First-principles data

According to r2SCAN+rVV10, the etch step (*Si)2(*SiF)SiF → the surface without it + SiF2(g) (SiF2 leaving, with its neighbour's F; once the site has reacted with 1 F2) on dimer-reconstructed clean (100) surface of silicon, p(2×2) with buckled dimers (surface unit cell of 1.18 nm²) (remark: for the first to leave a perfect terrace; other bonds change too) has a ΔE_ZPE for the reaction to the separated products of -0.14 eV.